Calculated properties

We ran r2SCAN+rVV10 on the reaction N-AlMeCl* + H → N-AlMe* + HCl (ligand's removal by a hydrogen atom; following N-H* + AlMe2Cl → N-AlMeCl* + CH4; the grafted Al is bonded to one N and one NH2 of the surface) on AlN(10-10), with one NH2 on each top Al and one H on each top N (0.93 nm² cell) and found that its zero-point correction to the adsorption energy before reaction is 0.00 eV and its zero-point correction to the reaction energy (from the separated reactants to the separated products) is 0.12 eV.
We ran r2SCAN+rVV10 on the reaction Ge-H* + Ta(NMe2)5 → Ge-Ta(NMe2)4* + HNMe2 (ligand exchange on a hydrogen-ended surface) on germanium (100)-(2×1) surface, dimer dangling bonds each saturated by one H (lateral cell area of 1.28 nm²) and found that its zero-point correction to the adsorption energy before reaction is 0.01 eV and its zero-point correction to the reaction energy (from the separated reactants to the separated products) is 0.10 eV.
When the reaction O-AlMe(OiPr)* + NH3 → O-AlMe(NH2)* + iPrOH (co-reactant's ligand exchange; following O-H* + AlMe2(OiPr) → O-AlMe(OiPr)* + CH4; the grafted Al is bonded to one O and one OH of the surface) on (101)-oriented alpha-cristobalite SiO₂ with a silanol number of 4.9 OH/nm2 (all single silanols) (lateral cell size 1.63 nm²) is calculated with r2SCAN+rVV10 (remark: includes a rearrangement of the surface), the zero-point correction to the adsorption energy before reaction is 0.10 eV.